DFT results

W(110) (clean surface), reaction Hf(NMe2)4 → C8H23HfN4* + H* (by C-H scission; Hf(NMe2)4 = tetrakis(dimethylamido)hafnium) at a full inhibitor layer of methanethiol (bound by MeSH → CH3S* + ½ H2; 8.1 per nm²), less one molecule per cell,, slab cell with a surface area of 1.48 nm² by r2SCAN+rVV10 (remark: not checked against measurements; an unconfirmed saddle; the reference layer relaxed to a lower form) → transition-state energy (relative to the separated reactants) 1.83 eV, activation barrier (from the adsorbed state) 2.65 eV, shift of the transition-state energy by the inhibitor (inhibited less uninhibited surface, each at its best site) 5.45 eV
PhSH adsorbed on bare monoclinic WO3(001), intact molecule, surface coverage 0.92 nm^-2 by ωB97M-V//r2SCAN+rVV10 (remark: not checked against measurements) → adsorption energy (negative if bound) -1.08 eV
hexagonal gallium mononitride, Au-on-Ga substitution (Au_Ga), spin magnetic moments of 2 and 1 μB in charge states 0 and -1, respectively by DD-r2SCAN → transition level above valence band (0/-1) 1.78 eV, transition level below conduction band (0/-1) 1.91 eV
Si–F bond-breaking reaction of SiH(SiH3)2–F, a cluster model for Si following halogen-based etching, with OH⁻(aq), with 3 extra explicit water molecules and 1 M etchant, via an associative route by DLPNO-CCSD(T)/CBS//B3LYP-D4 plus ωB97M-V/SMD solvation (remark: this method missed its lab check; the change with temperature is unreliable; rough, as its top isn't a saddle) → log10 of the Eyring rate per bond in s⁻¹ (80 °C, 1 mol/L of etchant) 5.3
Y–O bond rupture upon HF2⁻ attack on the Y-silicate model compound Y(OH)2(H2O)-OSi(OH)3 in aqueous media, microsolvated by 3 extra waters, 1 mol/L etchant, metal binds the entering ligand first by ωB97M-V/C-PCM//B3LYP-D4 (remark: this method missed its lab check; the change with temperature is unreliable; the metal has fewer neighbors than in many solids, so may react far more easily than its film; the metal may hold too few waters; ωB97M-V's barriers on metals are below measured ones; forms with a further bridge, which can be much lower, were left out) → log10 of the Eyring rate per bond in s⁻¹ (80 °C, 1 mol/L of etchant) 3.4
transition state for the protolysis reaction MoF6 + CH3CH(CH3)OH → Mo(CH3CH(CH3)O)F5 + HF in the gas phase, singlet PES by ωB97X-D3(BJ) → magnitude of the imaginary frequency 455 cm-1, total Hirshfeld charge on the first reactant's atoms -0.10 e
borophosphosilicate glass with a 3:2:14 molar ratio of boron to phosphorus to silicon (model composition Si28B6P4O75), reaction P=O + HF → P(F)-OH of one molecule with one P=O bond, at one 1.45 Å bond picked as typical, with the attacked P bonded to O at 1.45, O at 1.57, O at 1.57 and O at 1.58 Å, and the double bond's O to P at 1.45 Å, the 1st of 2 such by rev-vdW-DF2 on r2SCAN+rVV10 geometries (remark: barely checked against measurements; the glass is a bond-switching model; probably about 0.2 eV too low, to judge by coupled cluster on molecules) → transition-state energy (relative to the free gas and the empty glass) 0.33 eV, activation barrier (from the molecule's lowest state beside the bond) 0.92 eV
the reaction Mo(C6H6)* → Mo* + C6H6* on Si-terminated tetragonal MoSi2(112) by RPBE//rev-vdW-DF2 (remark: only an estimate, as no saddle converged) → activation barrier from the adsorbed reactant 1.72 eV
bare cubic TaN(100), distorted, surface Ta atom (bonded to 5 N, and to O of the adsorbate; 0.7 Å below the adsorbate-free surface's top heavy atom) beside intact adsorbed H2O, coverage 0.65 per nm² by RPBE ΔSCF on r2SCAN+rVV10 geometries (remark: its lab check passed, but had no case like this; the thin slab distorts; the surface is metastable, as it has a lower form; the slab is probably too thin, so it may be 0.4 eV off; at best metastable, as a reacted form is lower) → core-level Ta 4f7/2 binding-energy shift (relative to the substrate's own line) -0.14 eV
gas-phase ion-pair formation e⁻ + Al(tBu)Cl2 → AlCl2⁻ + tBu⁺ + e⁻ by PBE0-D3(BJ)//ωB97X-D3(BJ) (remark: not checked against measurements) → thermochemical threshold energy at 0 K 7.32 eV
alpha-aluminum(III) oxide (R-3c), P-on-Al substitution (P_Al), spin magnetic moments of 0 and 1 μB in charge states -2 and -3, respectively by DFT (r2SCAN) (remark: one charge is never the lowest (negative U); from an extrapolated curve; such values missed their lab check) → relaxation energy (charge -3, from the geometry of charge -2) 2.31 eV, Huang Rhys factor (charge -3, from the geometry of charge -2) 47
amorphous-phase In2O3, O atom (bonded to 4 In; 3.28 Å from the defect) at an O vacancy holding one H (charge +1; as H on metal; the missing O was bonded to 3 In; nearest metals In at 1.6 Å, In at 2.2 Å, In at 2.4 Å, In at 3.1 Å and In at 3.8 Å) by HSE06 on r2SCAN geometries (remark: such values missed their lab check; a learned potential made the glass; includes a lasting rearrangement of the glass) → quadrupole coupling C_Q of ¹⁷O -2.57 MHz
gaseous MgCl(NMe2), name: chloro(dimethylamido)magnesium by CCSD(T)//ωB97X-D3(BJ) (remark: not checked against measurements) → vertical ionization energy 7.93 eV, adiabatic ionization energy 7.67 eV, vertical electron affinity 0.15 eV, adiabatic electron affinity 0.78 eV, anion vertical detachment energy 1.48 eV
BN (F-43m), vacancy of B, charge -2, spin 1/2, about C3v symmetry, nucleus: N with 4 B at 1.56 to 1.59 Å, 2.44 Å from the atom with the most spin, mean of 3 alike by r2SCAN on HSE06 geometries (remark: in a test radical the isotropic part was over 25% off the all-electron value) → isotropic ¹⁴N hyperfine coupling a 8.89 MHz, axial ¹⁴N hyperfine coupling b (A∥ = a + 2b) 2.60 MHz
RbAu5 (P6/mmm), r2SCAN-relaxed structure by hybrid DFT (HSE06) → mean Fermi velocity 11.2 ×10⁵ m/s
gaseous InF3(C2H4)⁺, doublet, rearranged, cation of: (ethylene)trifluoroindium by ωB97X-D3(BJ) → shortest In-F distance 1.882 Å, shortest In-C distance 2.609 Å
otherwise clean Si(001)-2×1 with one P atom substituted at the nearest equivalent top-layer site that is not bonded to the site, reaction BH2* → BH* + H* (decomposition of an adsorbed fragment; the group's H moves to a surface Si atom that is three or more bonds from its site, and its B atom bonds to a surface Si atom that is two bonds from its site) at the two atoms of one dimer (Si-BH2 and Si-H), lateral cell area of 2.36 nm² by rev-vdW-DF2//r2SCAN+rVV10 (remark: r2SCAN+rVV10 missed its lab check on barriers; a bare dimer is flat rather than buckled in some state; its electronic state is in doubt; the surface rearranged as it relaxed) → activation barrier 1.78 eV, reverse barrier 2.01 eV
gaseous RhI4⁺, triplet, rearranged, cation of: rhodium tetraiodide by B2GP-PLYP-D3(BJ)//ωB97X-D3(BJ) (remark: the singlet is spin-contaminated, so the true gap is probably about twice this; a ground state's spin is unsure) → electronic energy of the singlet relative to the triplet 0.00 eV
hydroxylated β-Ga2O3(010), with 5.8 terminal OH and 5.8 bridging OH per nm², reaction O-GaEt2* + H2O → O-GaEt(OH)* + C2H6 (co-reactant's ligand exchange; following O-H* + GaEt3 → O-GaEt2* + C2H6; the grafted Ga is bonded to one O and one OH of the surface), 1.37 nm² cell by transition-state theory on rev-vdW-DF2//r2SCAN+rVV10 (remark: r2SCAN+rVV10 missed its lab check on barriers; a higher saddle may lie on the way; a lower path may exist; the barrier may be largely the molecule's release from another site) → log10 of the rate of crossing the barrier in s⁻¹ (from the gas at 1 Torr, per free site, 100 °C) -6.0, log10 of the rate of crossing the barrier in s⁻¹ (from the gas at 1 Torr, per free site, 200 °C) -4.4, log10 of the rate of crossing the barrier in s⁻¹ (from the gas at 1 Torr, per free site, 300 °C) -3.3, log10 of the rate of crossing the barrier in s⁻¹ (from the gas at 1 Torr, per free site, 400 °C) -2.5, log10 of the rate constant of crossing the barrier in s⁻¹ (from the adsorbed state, 100 °C) -3.7, log10 of the rate constant of crossing the barrier in s⁻¹ (from the adsorbed state, 200 °C) -0.2
Si(111) with hydrogen termination, reaction AsH3(g) + H* → AsH2* + H2(g) (exchange with a surface group; the two bonds swap partners) at a surface Si atom, lateral cell size 1.15 nm² by r2SCAN+rVV10 → length of the new As-Si bond in the product 2.39 Å
Gd-doped polar orthorhombic ZrO2 (Pca2₁) with Gd on 6.25% of cation sites and charge-compensating vacancies on 1.56% of O sites, epitaxial constraint: polar phase (001), biaxial strain +3%, orientation of lowest energy for this phase, 1 SQS, Zr30Gd2O63 by r2SCAN+rVV10 (remark: not checked against measurements) → energy relative to the polar Pca21 film -24.0 meV per formula unit
additional H atom in a-Ni50Zr50, without zero-point correction, top of the lowest-barrier long-range migration path in one cell, zirconium neighbors at 1.93, 1.96 and 1.97 Å by RPBE on rescaled r2SCAN geometries (remark: the same calculation in r2SCAN missed its lab check on diffusion barriers; for H in metallic glasses such barriers are mostly above the measured ones; a learned potential made the glass) → activation energy of permeation (per atom, from H2 gas) 0.00 eV, activation energy of diffusion 0.67 eV
α-quartz silicon(IV) oxide (P3221), H–N complex (H_i–N_O), charge +1, spin 1/2, about C1 symmetry, nucleus: O with 2 Si at 1.59 to 1.63 Å, 2.64 Å from the atom with the most spin by hybrid DFT (HSE06) → isotropic ¹⁷O hyperfine coupling a -9.25 MHz, axial ¹⁷O hyperfine coupling b (A∥ = a + 2b) -6.39 MHz, quadrupole coupling eQVzz/h of ¹⁷O -5.04 MHz, field-gradient asymmetry η 0.17, net spin on the atom (in its Voronoi cell) 0.034 electrons, net s spin on the atom (in its PAW sphere) 0.001 electrons
zinc-blende InP (F-43m), interstitial P, in its lowest form at each charge by hybrid DFT (HSE06) → relaxation volume (charge -1, Fermi level at the valence band top) 23.0 Å³, relaxation volume (charge -1, Fermi level at the conduction band bottom) 8.8 Å³, slope of the formation energy with tensile biaxial strain in the (001) plane (charge -1, Fermi level at the valence band top, minimum over orientations) -161 meV/%, slope of the formation energy with tensile biaxial strain in the (001) plane (charge -1, Fermi level at the valence band top, maximum over orientations) -22 meV/%, slope of the formation energy with tensile strain under uniaxial stress along [110] (charge -1, Fermi level at the valence band top, minimum over orientations) -80 meV/%, slope of the formation energy with tensile strain under uniaxial stress along [110] (charge -1, Fermi level at the valence band top, maximum over orientations) -11 meV/%